rev-vdW-DF2 predicts that the band of the antisymmetric Hf-O stretch of O bonded to C and two Hf (mixed with the skeletal bend at Hf bonded to seven O; one mode per cell) at the reacting site after the step O-H* + Hf(OMe)4 → O-Hf(OMe)3* + MeOH on hydroxylated m-HfO2(-111) with 2.3 terminal and 2.3 bridging OH groups per nm² (cell area 1.3 nm²) (remark: the product may have lower forms) has a mean internuclear distance r of the bonds taking part in the stretch of 2.073 angstrom. r2SCAN meta-GGA gives B impurity at the bcc W Σ7 (321)[-111] symmetric tilt GB (lowest-energy interstitial site, one solute atom per 0.94 nm²) (remark: this method missed its lab check) a segregation energy from interstitial solution in bulk tungsten (negative when the solute is bound) of -3.54 eV. r²SCAN with spin–orbit coupling + Boltzmann transport with a constant mean free path gives LuGa3 (Pm-3m) (r2SCAN structure) (remark: the same calculation in r2SCAN missed its lab check) a normal Hall coefficient at 295 K (low field, negative for n-type conduction) of -0.282 ×10⁻¹⁰ m³/C. rev-vdW-DF2 with HSE06 band edges gives an interstitial Pt atom in low quartz (silicon(IV) oxide) (μi = μi(pure element) for every species) (remark: a lower state may be missing; not checked against measurements) a formation energy with the Fermi level at midgap of 4.67 eV and a thermodynamically stable charge state at EF = E_VBM + Eg/2 of 0.00 e. r²SCAN+rVV10 gives the reaction Ru(acac)2(CO)2 → Ru(acac)(CO)2* + acac* (Ru(acac)2(CO)2 = bis(acetylacetonato)dicarbonylruthenium) on amorphous Ta2O5 with 4.7 OH per nm² (1.27 nm² cell) (remark: not checked against measurements; one patch of a glass that a learned potential made; the slab has a lower form) an annealed-surface reaction energy, separated reactants to adsorbed products of -0.34 eV. ωB97M-V//ωB97X-D3(BJ) gives gaseous Rh(CO)4 a GS spin multiplicity of 2. CCSD(T)//ωB97X-D3(BJ) gives gaseous IrF3(OH) (name: trifluoro(hydroxo)iridium) (remark: not checked against measurements; a ground state's spin is unsure) an adiabatic ionisation potential (AIP) of 11.20 eV. transition-state theory on rev-vdW-DF2//r²SCAN+rVV10 predicts that the reaction Ru(PhEt)(Et-chd) → Ru(PhEt)* + Et-chd* (Ru(PhEt)(Et-chd) = (1-ethyl-1,4-cyclohexadiene)(ethylbenzene)ruthenium) at a full inhibitor layer of 3-hexyne (bound by hexyne → C6H9* + ½ H2; 2.8 per nm²) on TiN (100), bare (1.78 nm² surface unit cell, gas-phase pressure of 10 Pa) (remark: not checked against measurements; from a constrained structure, not a true saddle; with estimated vibrations) has an Arrhenius activation energy Ea with the adsorbed state as initial state, T = 250 °C of 4.18 eV, a log10 of the rate constant from the adsorbed state in s⁻¹ at 250 °C of -26.4 and a decadic logarithm of the reaction probability per incident molecule at 250 °C of -39.6. r2SCAN meta-GGA gives Hf_Si–Si_i complex in orthorhombic HfSi2 (hafnium disilicide) (Cmcm) (most stable of the geometries considered) a relaxation volume in a 108-site supercell of 27.2 Å^3, a Bader net charge of the hafnium atom in the antisite defect of 0.90 e and a Bader charge of the Si interstitial of -0.47 e. ωB97M-V/C-PCM//B3LYP-D4 predicts that the aqueous cleavage of the Si-N bond of Si(OH)3-N(SiH3)2 (a cluster model of silicon nitride) by HF with acetic acid (3 further explicit waters, etchant at 1 mol/L, its parts already together, associative path) (remark: this method missed its lab check; the change with temperature is unreliable; ωB97M-V's Si-N barriers are far below those from measured etch rates) has a log10 of the Eyring rate constant per bond (s⁻¹) at 80 °C and 1 M preassociated etchant of 0.4. r²SCAN+rVV10 gives In_5 on H-terminated Si(100)-(2×1), one H per dimer atom (most stable flat-lying geometry) (remark: the flat form isn't level) a minimum In–In distance within the cluster of 3.08 angstrom, a shortest bond length to surface H of 2.17 angstrom, a total Bader charge of the cluster of 1.05 e, a total Hirshfeld spin moment of the cluster of 0.7 Bohr magnetons and a cluster–substrate binding energy excluding the relaxation of the detached cluster (positive = bound) of 1.59 eV. ωB97M-V/SMD//B3LYP-D4 predicts that the aqueous cleavage of the Al-O bond of [C2H8AlO8]⁺ (SMILES O=C1[O][Al+:1](<-[OH2])(<-[OH2])(<-[OH2])(<-[OH2:2])[O]C1=O, between its mapped atoms) by water (H₂O/H₂O exchange in pure water, 3 explicit waters in addition to the reactants) (remark: this method missed its lab check) has a ΔG(separated reactants → reactant complex) at 25 °C of -16.8 kJ/mol, a free energy change from the separate reactants to the Al-O bond-breaking transition state at 25 °C of 21.0 kJ/mol and a G_rel of the product complex (25 °C, reference: infinitely separated reactants) of -20.8 kJ/mol.